Computed values

NTa (space group P6̄m2), Feᵢ diffusion by optB86b-vdW on r2SCAN geometries => magnetic moment of Fe (at the transition state) 0.44 μB
substitutional Se at the N dangling-bond site (two Si neighbours) close to the Si₃N₄/GaN polar-face interfaces, depth 5.4 Å in a-Si₃N₄ from interface 1 with the Ga face (0001) of GaN by HISS (remark: one site in one model; shallow levels aren't counted; the defect moves or rebonds away from this site) => stable charge with the Fermi level at the VBM of GaN 2 e, stable charge with the Fermi level at the CBM of GaN 0.00 e